First-principles data

formula & space group & case & functional & average DOS within approximately ±0.4 eV of the Fermi level [states/eV per atom] \\
\hline
ordered Hf$_{0.5}$Zr$_{1.5}$C & P$\bar{3}$m1, no. 164 & substitutional tantalum impurity at the hafnium site ($\mathrm{Ta_{Hf}}$), 25% Ta-doped & r2SCAN & 0.716 \\